Calculated properties

clean (110) surface of molybdenum, reaction SiMe3(NMe2) → SiMe3* + NMe2* (SiMe3(NMe2) = (dimethylamino)trimethylsilane), in-plane cell area 1.12 nm² / rev-vdW-DF2//r2SCAN+rVV10 (remark: not checked against measurements) / ΔEr for forming the adsorbed products from the non-interacting reactants: -2.15 eV
H-transfer step from adsorbed Ru(OH)F4 to the Ru(0001) surface, Ru(OH)F4* → RuOF4* + H* / optB88-vdW//rev-vdW-DF2 (remark: this method puts whole depositions too far uphill) / reaction energy E_rxn, non-interacting separate adsorbates: -0.11 eV